First-principles data

We ran r²SCAN on Al8Si (I4/mmm) and found that its enthalpy of formation is 0.06 eV per atom.
We ran r²SCAN on LiHg2AlO4 (Pc) and found that its enthalpy of formation is -1.60 eV per atom.
We ran r²SCAN on HoAuO2 (P63/mmc) and found that its enthalpy of formation is -2.48 eV per atom.
When MgIrCu (Imma) is calculated with PBEsol, the enthalpy of formation is -0.16 eV per atom.
We ran PBEsol on NaZr8In4Al2N4 (Pmm2) and found that its enthalpy of formation is -0.95 eV per atom.
We ran r²SCAN on Y7Ir6 (R-3m) (no spin) and found that its enthalpy of formation is -0.78 eV per atom.
Experiment gives SrSO4 (Pnma) a formation enthalpy of -1454 kJ/mol (298 K). We ran HSEsol on SrSO4 (Cmcm) and found that its enthalpy of formation is -2.42 eV per atom.
We ran r²SCAN on Co2PtGe4As2 (P21/c) and found that its enthalpy of formation is -0.19 eV per atom.
We ran r²SCAN on TaNi12In2Te2 (I4mm) and found that its enthalpy of formation is -0.17 eV per atom.
When Pr(SeH)Se (P63/m) is calculated with r²SCAN, the enthalpy of formation is -1.37 eV per atom.
Measurements on HgSe (F-43m) find a formation enthalpy of -43.3 kJ/mol. When HgSe (P-3m1) is calculated with r2SCAN+rVV10, the enthalpy of formation is -0.13 eV per atom.
When La17Se24 (I-4) is calculated with r²SCAN, the enthalpy of formation is -2.32 eV per atom.
We ran r2SCAN+rVV10 on KBa2BiI2 (P4/mmm) and found that its enthalpy of formation is -1.52 eV per atom.
When CuBSe2 (P21/c) is calculated with HSE06+D3, the enthalpy of formation is -0.08 eV per atom.
When CsGaOF2 (Pbcm) is calculated with r²SCAN, the enthalpy of formation is -2.64 eV per atom.
When Ti2FeCo3Ge2 (Pn-3m) is calculated with r²SCAN, the enthalpy of formation is -0.43 eV per atom.